Simulation summary

* a-InGaZnO₄ model prepared by cooling at 3 K/ps, O atom (bonded to 1 In, 1 Ga and 1 Zn; 2.49 Å from the defect) at an O vacancy (charge +2; the missing O was bonded to 1 In, 1 Ga and 2 Zn; nearest metals Zn at 2.2 Å, In at 2.5 Å, Ga at 2.7 Å, Zn at 3.0 Å and In at 3.5 Å): DFT-r2SCAN (remark: not checked against measurements; a learned potential made the glass; includes a lasting rearrangement of the glass; without the cell's charged background, about 0.2 eV higher per unit of positive charge; with the core hole its sign may differ) O 1s BE shift (initial state only) vs. mean O BE of the defect-free film -0.01 eV, change in the atom's initial-state O 1s binding energy on introducing the defect 0.22 eV
* In-Zn-O in the amorphous phase (In:Zn at. ratio 1:2), O atom (bonded to 1 In and 3 Zn; 2.99 Å from the defect) at an O vacancy (charge 0; the missing O was bonded to 1 In and 3 Zn; nearest metals In at 1.9 Å, Zn at 2.0 Å, Zn at 2.5 Å, Zn at 2.6 Å and Zn at 3.3 Å): DFT-r2SCAN (remark: not checked against measurements; a learned potential made the glass; the structure isn't a minimum in HSE06; includes a lasting rearrangement of the glass; with the core hole its sign may differ) O 1s BE shift (initial state only) vs. mean O BE of the defect-free film 0.07 eV, change in the atom's initial-state O 1s binding energy on introducing the defect -0.15 eV
* amorphous indium gallium zinc oxide with an atomic ratio of In:Ga:Zn = 2:1:2, O atom (bonded to 2 In and 1 Ga; to 1 In, 1 Ga and 1 Zn without the defect; 2.48 Å from the defect) at interstitial H (charge -1; as H on metal; nearest metals Zn at 1.6 Å, In at 2.1 Å, Zn at 2.5 Å, Ga at 2.5 Å and Zn at 3.2 Å): DFT-r2SCAN (remark: not checked against measurements; a learned potential made the glass; usually not the lowest form at this charge; includes a lasting rearrangement of the glass; without the cell's charged background, about 0.2 eV higher per unit of positive charge; with the core hole its sign may differ) O 1s BE shift (initial state only) vs. mean O BE of the defect-free film -0.28 eV, change in the atom's initial-state O 1s binding energy on introducing the defect -0.23 eV
* In-Ga-O in the amorphous phase (In:Ga at. ratio 1:2), O atom (bonded to 1 In and 2 Ga; 2.80 Å from the defect) at an O vacancy holding one H (charge +1; as H on metal; the missing O was bonded to 2 In and 2 Ga; nearest metals Ga at 1.8 Å, Ga at 2.2 Å, In at 2.3 Å, In at 2.7 Å and Ga at 3.5 Å): DFT-r2SCAN (remark: not checked against measurements; a learned potential made the glass; includes a lasting rearrangement of the glass; without the cell's charged background, about 0.2 eV higher per unit of positive charge; with the core hole its sign may differ) O 1s BE shift (initial state only) vs. mean O BE of the defect-free film -0.24 eV, change in the atom's initial-state O 1s binding energy on introducing the defect 0.02 eV
* amorphous Ga₂O₃, O atom (bonded to 3 Ga; 3.42 Å from the defect) at an O vacancy holding one H (charge -1; as H on metal; the missing O was bonded to 3 Ga; nearest metals Ga at 1.7 Å, Ga at 1.8 Å, Ga at 2.5 Å, Ga at 3.0 Å and Ga at 3.7 Å): DFT-r2SCAN (remark: not checked against measurements; a learned potential made the glass; metals trap two of the electrons, and in HSE06 such forms are almost never as stable as charge +1; without the cell's charged background, about 0.2 eV higher per unit of positive charge; with the core hole its sign may differ) O 1s BE shift (initial state only) vs. mean O BE of the defect-free film -0.21 eV, change in the atom's initial-state O 1s binding energy on introducing the defect -0.01 eV
* amorphous indium gallium zinc oxide with an atomic ratio of In:Ga:Zn = 4:2:3, O atom (bonded to 1 In, 1 Ga and 2 Zn; 3.03 Å from the defect) at interstitial H (charge -1; as H on metal; nearest metals Ga at 1.6 Å, Zn at 2.0 Å, In at 2.7 Å, Zn at 3.0 Å and Zn at 3.3 Å): DFT-r2SCAN (remark: not checked against measurements; a learned potential made the glass; usually not the lowest form at this charge; without the cell's charged background, about 0.2 eV higher per unit of positive charge; with the core hole its sign may differ) O 1s BE shift (initial state only) vs. mean O BE of the defect-free film 0.03 eV, change in the atom's initial-state O 1s binding energy on introducing the defect -0.06 eV
* amorphous indium gallium zinc oxide with an atomic ratio of In:Ga:Zn = 5:1:6, O atom (bonded to 3 In and 1 Zn; 3.71 Å from the defect) at an O vacancy (charge +2; the missing O was bonded to 3 In; nearest metals In at 2.3 Å, In at 2.5 Å, In at 3.0 Å, In at 3.2 Å and In at 3.3 Å): DFT-r2SCAN (remark: not checked against measurements; a learned potential made the glass; includes a lasting rearrangement of the glass; without the cell's charged background, about 0.2 eV higher per unit of positive charge; with the core hole its sign may differ) O 1s BE shift (initial state only) vs. mean O BE of the defect-free film 0.82 eV, change in the atom's initial-state O 1s binding energy on introducing the defect 0.07 eV
* amorphous In₂O₃, O atom (bonded to 3 In; to 4 In without the defect; 3.14 Å from the defect) at an O vacancy (charge +2; the missing O was bonded to 3 In; nearest metals In at 2.1 Å, In at 2.1 Å, In at 2.3 Å, In at 3.5 Å and In at 3.6 Å): DFT-r2SCAN (remark: not checked against measurements; a learned potential made the glass; includes a lasting rearrangement of the glass; without the cell's charged background, about 0.2 eV higher per unit of positive charge; with the core hole its sign may differ) O 1s BE shift (initial state only) vs. mean O BE of the defect-free film 0.13 eV, change in the atom's initial-state O 1s binding energy on introducing the defect 0.02 eV
* Ga-Zn-O in the amorphous phase (Ga:Zn at. ratio 1:5), O atom (bonded to 4 Zn; 3.90 Å from the defect) at an O vacancy (charge +2; the missing O was bonded to 4 Zn; nearest metals Zn at 2.1 Å, Zn at 2.3 Å, Zn at 2.3 Å, Zn at 2.4 Å and Zn at 2.9 Å): DFT-r2SCAN (remark: not checked against measurements; a learned potential made the glass; without the cell's charged background, about 0.2 eV higher per unit of positive charge; with the core hole its sign may differ) O 1s BE shift (initial state only) vs. mean O BE of the defect-free film -0.15 eV, change in the atom's initial-state O 1s binding energy on introducing the defect -0.03 eV
* amorphous indium gallium zinc oxide with an atomic ratio of In:Ga:Zn = 1:1:4, O atom (bonded to 2 Ga and 1 Zn; 2.72 Å from the defect) at interstitial H (charge -1; as a hydroxyl; nearest metals Zn at 2.4 Å, Zn at 2.5 Å, Ga at 2.5 Å, Ga at 2.8 Å and In at 3.2 Å): DFT-r2SCAN (remark: not checked against measurements; a learned potential made the glass; it may ionize in a larger cell; metals trap two of the electrons, and in HSE06 such forms are almost never as stable as charge +1; includes a lasting rearrangement of the glass; without the cell's charged background, about 0.2 eV higher per unit of positive charge; with the core hole its sign may differ) O 1s BE shift (initial state only) vs. mean O BE of the defect-free film 0.05 eV, change in the atom's initial-state O 1s binding energy on introducing the defect 0.03 eV
* amorphous indium gallium zinc oxide with an atomic ratio of In:Ga:Zn = 2:1:3, O atom (bonded to 2 In and 2 Zn; 3.70 Å from the defect) at interstitial H (charge +1; as a hydroxyl; nearest metals Zn at 2.3 Å, Zn at 2.3 Å, Zn at 2.7 Å, Zn at 2.7 Å and Ga at 2.8 Å): DFT-r2SCAN (remark: not checked against measurements; a learned potential made the glass; without the cell's charged background, about 0.2 eV higher per unit of positive charge; with the core hole its sign may differ) O 1s BE shift (initial state only) vs. mean O BE of the defect-free film 0.43 eV, change in the atom's initial-state O 1s binding energy on introducing the defect 0.66 eV
* amorphous In-Zn oxide (In:Zn = 1:3), O atom (bonded to 2 In and 2 Zn; 2.90 Å from the defect) at an O vacancy (charge 0; the missing O was bonded to 1 In and 3 Zn; nearest metals Zn at 1.7 Å, Zn at 1.8 Å, In at 2.0 Å, Zn at 2.4 Å and In at 3.3 Å): DFT-r2SCAN (remark: not checked against measurements; a learned potential made the glass; with the core hole its sign may differ) O 1s BE shift (initial state only) vs. mean O BE of the defect-free film 0.06 eV, change in the atom's initial-state O 1s binding energy on introducing the defect 0.02 eV
* amorphous In-Ga-Zn oxide (In:Ga:Zn = 1:3:6), O atom (bonded to 1 Ga and 3 Zn; 3.76 Å from the defect) at interstitial H (charge +1; as a hydroxyl; nearest metals Ga at 2.4 Å, Zn at 2.6 Å, Zn at 2.7 Å, Zn at 2.8 Å and Ga at 3.2 Å): DFT-r2SCAN (remark: not checked against measurements; a learned potential made the glass; without the cell's charged background, about 0.2 eV higher per unit of positive charge; with the core hole its sign may differ) O 1s BE shift (initial state only) vs. mean O BE of the defect-free film 0.17 eV, change in the atom's initial-state O 1s binding energy on introducing the defect 0.07 eV
* amorphous In-Zn oxide (In:Zn = 1:5), O atom (bonded to 4 Zn; 3.27 Å from the defect) at interstitial H (charge -1; as H on metal; nearest metals Zn at 1.6 Å, In at 2.1 Å, Zn at 2.6 Å, Zn at 3.2 Å and Zn at 3.2 Å): DFT-r2SCAN (remark: not checked against measurements; a learned potential made the glass; usually not the lowest form at this charge; without the cell's charged background, about 0.2 eV higher per unit of positive charge; with the core hole its sign may differ) O 1s BE shift (initial state only) vs. mean O BE of the defect-free film 0.16 eV, change in the atom's initial-state O 1s binding energy on introducing the defect -0.17 eV
* amorphous indium gallium zinc oxide with an atomic ratio of In:Ga:Zn = 3:1:2, O atom (bonded to 4 In; 3.20 Å from the defect) at an O vacancy holding one H (charge +1; as H on metal; the missing O was bonded to 3 In and 1 Zn; nearest metals Zn at 1.7 Å, In at 2.2 Å, In at 2.5 Å, In at 2.6 Å and In at 3.4 Å): DFT-r2SCAN (remark: not checked against measurements; a learned potential made the glass; includes a lasting rearrangement of the glass; without the cell's charged background, about 0.2 eV higher per unit of positive charge; with the core hole its sign may differ) O 1s BE shift (initial state only) vs. mean O BE of the defect-free film -0.09 eV, change in the atom's initial-state O 1s binding energy on introducing the defect 0.03 eV
* amorphous indium gallium zinc oxide with an atomic ratio of In:Ga:Zn = 1:3:2, O atom (bonded to 1 Ga and 2 Zn; 3.20 Å from the defect) at an O vacancy (charge 0; the missing O was bonded to 3 In and 1 Ga; nearest metals Ga at 1.7 Å, In at 2.2 Å, In at 2.5 Å, In at 2.6 Å and Zn at 3.1 Å): DFT-r2SCAN (remark: not checked against measurements; a learned potential made the glass; with the core hole its sign may differ) O 1s BE shift (initial state only) vs. mean O BE of the defect-free film -0.41 eV, change in the atom's initial-state O 1s binding energy on introducing the defect -0.15 eV
* In-Zn-O in the amorphous phase (In:Zn at. ratio 1:1), O atom (bonded to 1 In and 3 Zn; 3.61 Å from the defect) at an O vacancy (charge 0; the missing O was bonded to 4 In; nearest metals In at 1.9 Å, In at 2.1 Å, In at 2.2 Å, In at 2.4 Å and Zn at 3.5 Å): DFT-r2SCAN (remark: not checked against measurements; a learned potential made the glass; it may ionize in a larger cell; with the core hole its sign may differ) O 1s BE shift (initial state only) vs. mean O BE of the defect-free film -0.19 eV, change in the atom's initial-state O 1s binding energy on introducing the defect -0.19 eV
* amorphous indium gallium zinc oxide with an atomic ratio of In:Ga:Zn = 3:1:1, O atom (bonded to 4 In; 3.59 Å from the defect) at an O vacancy (charge +2; the missing O was bonded to 2 In and 2 Zn; nearest metals In at 2.2 Å, In at 2.3 Å, Zn at 2.4 Å, Zn at 2.8 Å and Zn at 3.0 Å): DFT-r2SCAN (remark: not checked against measurements; a learned potential made the glass; without the cell's charged background, about 0.2 eV higher per unit of positive charge; with the core hole its sign may differ) O 1s BE shift (initial state only) vs. mean O BE of the defect-free film 0.26 eV, change in the atom's initial-state O 1s binding energy on introducing the defect -0.01 eV
* amorphous indium gallium zinc oxide with an atomic ratio of In:Ga:Zn = 1:1:2, O atom (bonded to 1 In, 1 Ga and 2 Zn; 3.07 Å from the defect) at an O vacancy (charge 0; the missing O was bonded to 1 In and 2 Ga; nearest metals Ga at 1.5 Å, Ga at 1.6 Å, In at 2.3 Å, Zn at 3.1 Å and Ga at 3.4 Å): DFT-r2SCAN (remark: not checked against measurements; a learned potential made the glass; with the core hole its sign may differ) O 1s BE shift (initial state only) vs. mean O BE of the defect-free film 0.07 eV, change in the atom's initial-state O 1s binding energy on introducing the defect -0.17 eV
* amorphous indium gallium zinc oxide with an atomic ratio of In:Ga:Zn = 10:1:1, O atom (bonded to 3 In; 3.35 Å from the defect) at interstitial H (charge -1; as H on metal; nearest metals In at 1.7 Å, In at 2.2 Å, Zn at 2.3 Å, Zn at 3.4 Å and In at 3.5 Å): DFT-r2SCAN (remark: not checked against measurements; a learned potential made the glass; usually not the lowest form at this charge; includes a lasting rearrangement of the glass; without the cell's charged background, about 0.2 eV higher per unit of positive charge; with the core hole its sign may differ) O 1s BE shift (initial state only) vs. mean O BE of the defect-free film 0.10 eV, change in the atom's initial-state O 1s binding energy on introducing the defect 0.08 eV
* amorphous indium gallium zinc oxide with an atomic ratio of In:Ga:Zn = 2:2:1, O atom (bonded to 1 In, 2 Ga and 1 Zn; to 1 In and 3 Ga without the defect; 2.85 Å from the defect) at interstitial H (charge +1; as a hydroxyl; nearest metals Zn at 2.5 Å, Zn at 2.6 Å, Ga at 2.7 Å, In at 2.7 Å and In at 2.9 Å): DFT-r2SCAN (remark: not checked against measurements; a learned potential made the glass; without the cell's charged background, about 0.2 eV higher per unit of positive charge; with the core hole its sign may differ) O 1s BE shift (initial state only) vs. mean O BE of the defect-free film 0.00 eV, change in the atom's initial-state O 1s binding energy on introducing the defect -0.30 eV
* amorphous In-Ga oxide (In:Ga = 3:1), O atom (neighbours Ga at 1.82 Å (which has 4 O), In at 2.08 Å (5 O), In at 2.13 Å (5 O)), defect-free, quenched sample 3: DFT-r2SCAN (remark: not checked against measurements; a learned potential made the glass) O 1s BE shift (initial state only) vs. mean O BE of the defect-free film 0.08 eV
* amorphous indium gallium zinc oxide with an atomic ratio of In:Ga:Zn = 2:1:1, O atom (bonded to 2 In and 1 Ga; 3.41 Å from the defect) at interstitial H (charge -1; as a hydroxyl; nearest metals Zn at 2.3 Å, In at 2.6 Å, In at 2.7 Å, In at 3.0 Å and In at 3.0 Å): DFT-r2SCAN (remark: not checked against measurements; a learned potential made the glass; it may ionize in a larger cell; metals trap two of the electrons, and in HSE06 such forms are almost never as stable as charge +1; without the cell's charged background, about 0.2 eV higher per unit of positive charge; with the core hole its sign may differ) O 1s BE shift (initial state only) vs. mean O BE of the defect-free film 0.05 eV, change in the atom's initial-state O 1s binding energy on introducing the defect 0.23 eV
* Ga-Zn-O in the amorphous phase (Ga:Zn at. ratio 2:1), O atom (bonded to 1 Ga and 2 Zn; 3.65 Å from the defect) at an O vacancy holding one H (charge -1; as H on metal; the missing O was bonded to 2 Ga and 1 Zn; nearest metals Ga at 1.3 Å, Ga at 2.0 Å, Zn at 2.1 Å, Ga at 3.1 Å and Ga at 3.3 Å): DFT-r2SCAN (remark: not checked against measurements; a learned potential made the glass; metals trap two of the electrons, and in HSE06 such forms are almost never as stable as charge +1; without the cell's charged background, about 0.2 eV higher per unit of positive charge; with the core hole its sign may differ) O 1s BE shift (initial state only) vs. mean O BE of the defect-free film -0.23 eV, change in the atom's initial-state O 1s binding energy on introducing the defect 0.21 eV
* amorphous indium gallium zinc oxide with an atomic ratio of In:Ga:Zn = 5:1:3, O atom (bonded to 1 In, 1 Ga and 1 Zn; 3.18 Å from the defect) at interstitial H (charge +1; as a hydroxyl; nearest metals Zn at 2.3 Å, In at 2.6 Å, In at 2.7 Å, In at 2.7 Å and Zn at 3.0 Å): DFT-r2SCAN (remark: not checked against measurements; a learned potential made the glass; without the cell's charged background, about 0.2 eV higher per unit of positive charge; with the core hole its sign may differ) O 1s BE shift (initial state only) vs. mean O BE of the defect-free film 0.25 eV, change in the atom's initial-state O 1s binding energy on introducing the defect 0.24 eV
* amorphous indium gallium zinc oxide with an atomic ratio of In:Ga:Zn = 3:2:1, O atom (bonded to 1 In, 1 Ga and 1 Zn; 2.90 Å from the defect) at an O vacancy holding one H (charge +1; as H on metal; the missing O was bonded to 2 In and 2 Ga; nearest metals Ga at 2.1 Å, In at 2.2 Å, In at 2.2 Å, Ga at 2.4 Å and In at 3.5 Å): DFT-r2SCAN (remark: not checked against measurements; a learned potential made the glass; without the cell's charged background, about 0.2 eV higher per unit of positive charge; with the core hole its sign may differ) O 1s BE shift (initial state only) vs. mean O BE of the defect-free film -0.06 eV, change in the atom's initial-state O 1s binding energy on introducing the defect 0.19 eV